Simulation summary

- Ca2Rh4GaGe3 [P-4m2, #115]: r²SCAN bandwidth of hyperbolic dispersion 0.00 eV, average interband ε₂ between 800 and 2500 nm 43
- Ba6Mg5In [Immm, #71]: r²SCAN bandwidth of hyperbolic dispersion 0.00 eV, average interband ε₂ between 800 and 2500 nm 24
- Sc5Mg4Pt4 [I4/m, #87]: r²SCAN bandwidth of hyperbolic dispersion 0.00 eV, average interband ε₂ between 800 and 2500 nm 39
- SrZnAl [P-6m2, #187]: r²SCAN bandwidth of hyperbolic dispersion 0.00 eV, average interband ε₂ between 800 and 2500 nm 27